Simulation summary

At the HSE06 with spin–orbit coupling level, Sr₂GaGeP (P2₁/m) shows a undoped Seebeck coefficient (third, 300 K) of 9 μV/K and a undoped Seebeck coefficient (third, 600 K) of -4 μV/K.
According to r²SCAN+rVV10 shifted to the HSE06 gap, Sc₂OBr₃ (C2/m) has a direct absorption at 589 nm of 7.6 per μm.
According to r²SCAN+rVV10, V₃WSe₈ (Cm) has a rms displacement at 298 K (V, a) of 0.096 Å, a rms displacement at 298 K (V, b) of 0.072 Å, a rms displacement at 298 K (V, c) of 0.072 Å, a rms displacement at 298 K (W, a) of 0.086 Å, a rms displacement at 298 K (W, b) of 0.071 Å and a rms displacement at 298 K (W, c) of 0.069 Å.
At the DFT-r2SCAN level, gold-197 Mössbauer spectra of BaAuZn₂Al (Imm2) shows a quadrupole splitting (Au) of 1.58 mm/s, a field gradient Vzz (Au) of 14.7 ×10²¹ V/m² and a field gradient's asymmetry (Au) of 0.30.